Simulation summary

formula & method & remark & E_a from the adsorbed reactant [eV] & E_a,app (from the gas-phase reactant) [eV] \\
\hline
formation of surface-bound Ta(N(CH3)2)4 and N(CH3)2 fragments from adsorbed Ta(N(CH3)2)5 on the (10-12) face of TaSi2 terminated by Si atoms & optB88-vdW//rev-vdW-DF2 & the same calculation in rev-vdW-DF2 missed its lab check & 0.49 & -0.70 \\